Calculated properties

DFT (r2SCAN) gives TiTe3O8 (Ia-3) a F_vib(50 K) of 64 meV/atom, a F_vib(100 K) of 62 meV/atom, a F_vib(200 K) of 51 meV/atom, a F_vib(298 K) of 33 meV/atom, a F_vib(600 K) of -60 meV/atom and a F_vib(1000 K) of -239 meV/atom.